Calculated properties

compound; symmetry; system; method; remark; result
Ge3N4; P31c; point defect C_N (site 3 of 4), substituted fraction x = 1/16; r²SCAN+D3(BJ); -; "net spin magnetisation per cell 1 μB; highest spin magnetic moment among all atomic sites 0.469 μB"
Bi3SbSeTe5; Cm; -; HSE06@PBE; -; calculated band gap 0.34 eV
InAlPSb; R3m; point defect Vac_In^{0}, relative to the pure elements, supercell of 28 atoms; DFT (LDA); doubtful: it includes the strain energy of another functional's geometry; formation energy E_f 3.98 eV
Zr2AlC MAX phase; -; point defect S_C, substituted fraction x = 1/8; DFT (PBE); doubtful: it includes the strain energy of another functional's geometry; substitutional energy -0.92 eV